Calculated properties

TlCuNpBr6 (P-31c, No. 163) by r2SCAN+U+rVV10 => Bader volume averaged over Tl sites 32.2 Å³, Bader volume averaged over Cu sites 13.4 Å³, Bader volume averaged over Np sites 19.6 Å³, Bader volume averaged over Br sites 38.0 Å³
Sr2Mg3Zn (R-3m, No. 166) by r²SCAN => bulk elastic modulus 29 GPa
FeTa4Se8 (P6_3/mmc, No. 194) by r²SCAN => distance between the nearest tantalum and selenium atoms 2.56 Å, distance between the nearest iron and selenium atoms 2.58 Å
Mg2Au8Ge (Immm) by r²SCAN => magnitude of e²qQ/h at the Ge site 51.8 MHz, Ge NQR frequency ν_NQR (highest line) 8.62 MHz